DFT results

When gaseous butyrolactone (name: γ-butyrolactone) is calculated with ωB97X-D3(BJ), the shortest C–O bond length is 1.195 Å, the longest C-O bond is 1.437 Å, the shortest C–C bond distance is 1.520 Å, the greatest internuclear distance between two C atoms bonded to each other is 1.530 Å, the shortest C–H bond length is 1.088 Å and the longest C-H bond is 1.094 Å.